DFT results

According to optB88-vdW//rev-vdW-DF2, the reaction CH3OH* + Cl* → CH3O* + HCl* on the Rh(100) surface (remark: the same calculation in rev-vdW-DF2 missed its lab check; freeing the products takes more than this barrier; the path's real top is probably higher; only an estimate, as no saddle converged; a reactant or product has no intact minimum) has an Ea relative to separately adsorbed reactants of 1.35 eV.